Calculated properties

transition-state theory on HSE06-D3(BJ)//r2SCAN+rVV10 (no better than guessing on published processes) run on amorphous Si₃N₄ bearing 4.3 NH₂ and 4.3 NH nm⁻² compared with amorphous SiO₂ bearing 4.1 OH nm⁻², initial uptake of HfCl4 after the inhibitor bis(dimethylamino)dimethylsilane (100 Pa; a layer with a one-molecule gap in each cell wherever it stays), partial pressure of the precursor: 10 Pa (remark: r2SCAN+rVV10 missed its lab check on sticking probabilities; first steps on ideal surfaces, not a film's selectivity; one patch of a glass that a learned potential made; the slab has a lower form; this approach missed its lab check on selectivity; uptake on Si3N4 may be too high; uptake on SiO2 may be too high) finished: log10 of the uptake rate ratio of Si₃N₄ to SiO₂ at 150 °C = 0.0, log10 of the uptake rate ratio of Si₃N₄ to SiO₂ at 250 °C = 0.4, log10 of the uptake rate ratio of Si₃N₄ to SiO₂ at 350 °C = 1.0